Crystal & Space group & Case & Method & Remark & Result \\
\hline
HfTaTi2Se8 (hafnium tantalum titanium selenide) & C2/m, monoclinic & - & PBEsol+DMFT & - & maximum PM-phase persistent d-shell moment 0.135 μ_B; largest instantaneous d-shell moment m_inst 1.495 μ_B; quasiparticle mass enhancement factor m*/m_b 1.099 \\
Cu2NiAlTe4 (copper nickel aluminum telluride) & I-42m, tetragonal & - & PBEsol+DMFT & - & maximum PM-phase persistent d-shell moment 0.298 μ_B; largest instantaneous d-shell moment m_inst 1.029 μ_B; quasiparticle mass enhancement factor m*/m_b 1.379 \\
rutile-type ruthenium(IV) oxide & - & - & PBEsol+DMFT & - & maximum PM-phase persistent d-shell moment 0.660 μ_B; largest instantaneous d-shell moment m_inst 1.663 μ_B; quasiparticle mass enhancement factor m*/m_b 1.666 \\
nickel & - & W_Ni, W doping level: 3.7% & PBEsol+DMFT & - & maximum PM-phase persistent d-shell moment 0.304 μ_B; largest instantaneous d-shell moment m_inst 1.039 μ_B \\
intermetallic Sr2PdGa3 & P-6m2, hexagonal & - & PBEsol+DMFT & - & maximum PM-phase persistent d-shell moment 0.007 μ_B; largest instantaneous d-shell moment m_inst 0.612 μ_B \\
intermetallic IrCo6Ni5 & Immm, orthorhombic & - & PBEsol+DMFT & - & maximum PM-phase persistent d-shell moment 1.054 μ_B; largest instantaneous d-shell moment m_inst 1.694 μ_B; quasiparticle mass enhancement factor m*/m_b 2.591 \\
Y3Fe2B2N3 & I4/mmm & (100) surface, 3.4 Å film & PBEsol+DMFT & - & maximum PM-phase persistent d-shell moment 1.812 μ_B; largest instantaneous d-shell moment m_inst 2.346 μ_B \\
Ru2Cl5I & Amm2 & - & PBEsol+DMFT & - & maximum PM-phase persistent d-shell moment 0.278 μ_B; largest instantaneous d-shell moment m_inst 1.397 μ_B \\
intermetallic Ti3In & P4/mmm, tetragonal & - & PBEsol+DMFT & - & maximum PM-phase persistent d-shell moment 0.436 μ_B; largest instantaneous d-shell moment m_inst 1.703 μ_B; quasiparticle mass enhancement factor m*/m_b 1.307 \\
manganese disilicide & - & (001)-oriented film, thickness ≈ 15 Å & PBEsol+DMFT & - & maximum PM-phase persistent d-shell moment 0.888 μ_B; largest instantaneous d-shell moment m_inst 2.001 μ_B; quasiparticle mass enhancement factor m*/m_b 2.503 \\
Ta2Nb & - & (10-10) film, about 12 Å thick ({211} on the underlying cubic axes), with Zr for the outermost Ta & PBEsol+DMFT & - & maximum PM-phase persistent d-shell moment 0.120 μ_B; largest instantaneous d-shell moment m_inst 1.746 μ_B; quasiparticle mass enhancement factor m*/m_b 1.041 \\
intermetallic FeCo3Pt4 & I4/mmm, tetragonal & neutral Co_Fe, 32-atom supercell & PBEsol+DMFT & - & maximum PM-phase persistent d-shell moment 2.756 μ_B; largest instantaneous d-shell moment m_inst 2.933 μ_B \\
Cr2Hf2C3 & R3m & - & PBEsol+DMFT & - & maximum PM-phase persistent d-shell moment 0.348 μ_B; largest instantaneous d-shell moment m_inst 1.969 μ_B \\
Hf4Ti4C5 & R3m & - & PBEsol+DMFT & - & maximum PM-phase persistent d-shell moment 0.091 μ_B; largest instantaneous d-shell moment m_inst 1.538 μ_B \\
In2CrMnO6 (indium chromium manganese oxide) & P1, triclinic & - & PBEsol+DMFT & - & maximum PM-phase persistent d-shell moment 3.897 μ_B; largest instantaneous d-shell moment m_inst 3.968 μ_B \\
intermetallic HfRh2Co & P4/mmm, tetragonal & neutral Rh_Hf, 32-atom supercell & PBEsol+DMFT & - & maximum PM-phase persistent d-shell moment 1.326 μ_B; largest instantaneous d-shell moment m_inst 1.806 μ_B \\
YMnFeGe2 (yttrium manganese iron germanide) & I-4m2, tetragonal & - & PBEsol+DMFT & - & maximum PM-phase persistent d-shell moment 2.958 μ_B; largest instantaneous d-shell moment m_inst 3.256 μ_B \\
Pd2Co2Ni2Si2Ge & Pm, monoclinic & - & PBEsol+DMFT & - & maximum PM-phase persistent d-shell moment 0.384 μ_B; largest instantaneous d-shell moment m_inst 1.419 μ_B; quasiparticle mass enhancement factor m*/m_b 1.444 \\
TiCo2P2 & P-3m1 & - & PBEsol+DMFT & - & maximum PM-phase persistent d-shell moment 0.167 μ_B; largest instantaneous d-shell moment m_inst 1.605 μ_B \\
intermetallic Ni3Cu & Imm2, orthorhombic & (100)-oriented surface, thickness t = 4.9 Å & PBEsol+DMFT & - & maximum PM-phase persistent d-shell moment 0.725 μ_B; largest instantaneous d-shell moment m_inst 1.029 μ_B; quasiparticle mass enhancement factor m*/m_b 3.230 \\
intermetallic LaFe5Al7 & C2, monoclinic & Zn_Al (next to 7 Al, 6 Fe and 1 La), 1 of 14 replaced & PBEsol+DMFT & - & maximum PM-phase persistent d-shell moment 1.634 μ_B; largest instantaneous d-shell moment m_inst 2.240 μ_B \\
Sr3ScCrO6 (strontium scandium chromium oxide) & R-3c, rhombohedral & - & PBEsol+DMFT & not the ground state & maximum PM-phase persistent d-shell moment 2.879 μ_B; largest instantaneous d-shell moment m_inst 3.035 μ_B \\
τ-manganese aluminum & P4/mmm, tetragonal & vanadium at the Al position, 1 of 16 replaced & PBEsol+DMFT & - & maximum PM-phase persistent d-shell moment 2.477 μ_B; largest instantaneous d-shell moment m_inst 2.909 μ_B \\
intermetallic HfCr2Al5 & C2/m, monoclinic & Y_Hf, 1 of 4 replaced & PBEsol+DMFT & - & maximum PM-phase persistent d-shell moment 3.193 μ_B; largest instantaneous d-shell moment m_inst 3.514 μ_B \\